Computed values

[PBEsol on HSE06 bands + SOC] GaBNP (Pmc21): direction-averaged μe at 300 K = 364.1 cm2/V·s, μp at 300 K (isotropic average) = 187.7 cm2/V·s
[DFT-PBEsol] titanium vanadium tungsten nitride (TiVW2N4) (Pmm2): average volume per atom = 9.5 A^3/atom
[DFT-r2SCAN] Hf2AlSi2 (Immm), +1.6% biaxial strain in the (010) plane: lowest zone-center optical phonon frequency (negative if imaginary) = 94.60 cm-1
[PET-OMat-S (machine-learned potential)] LaPdZn2Al (Imm2): E_form = -0.56 eV per atom